Calculated properties

compound  symmetry  functional  result
Cd4O3S (103)  I-42m, no. 121  r2SCAN  surface formation energy 0.85 J m-2
Sc3GaS6  R3, no. 146  AMSET without the carriers' screening of phonons (r2SCAN's bands fitted to HSE06's, with spin-orbit coupling)  Fröhlich scattering fraction for electrons in the impurity-free crystal at 600 K 97 %; best-to-worst-axis S²σ ratio at 600 K from AMSET, at the electron concentration that maximizes the best-axis S²σ 2.6; AMSET-calculated best-axis power factor (PF) at 600 K, maximized over electron concentration 11.9 μW/(cm K²); n-type electrical conductivity from AMSET at a carrier density of 10¹⁹ cm⁻³ and T = 600 K 7 S/cm; AMSET-calculated mobility at 600 K for an electron concentration of 10¹⁹ cm⁻³ 5 cm² V⁻¹ s⁻¹